{"formula": "Ag4In5(100) surface", "sg": "C2/m", "case": "d_slab = 15.0 Å", "xc": "DFT (LDA)", "remark": "doubtful: it includes the strain energy of another functional's geometry", "surface energy [J/m2]": 0.83}
{"formula": "Si2CGe", "sg": "Fmm2", "case": "(110) surface, 13.0 Å film", "xc": "r2SCAN+D3(BJ)", "remark": "doubtful: it includes the strain energy of another functional's geometry", "surface energy [J/m2]": 1.33}
{"formula": "IrGaGe2(110) surface", "sg": "Cmcm", "case": "d_slab = 10.7 Å", "xc": "DFT (LDA)", "remark": "doubtful: it includes the strain energy of another functional's geometry", "surface energy [J/m2]": 1.42}
{"formula": "CaPd4Ga2Al(10-10) surface", "sg": "R-3m", "case": "d_slab = 6.2 Å", "xc": "hybrid DFT (HSE06)", "remark": "doubtful: it includes the strain energy of another functional's geometry", "surface energy [J/m2]": 1.25}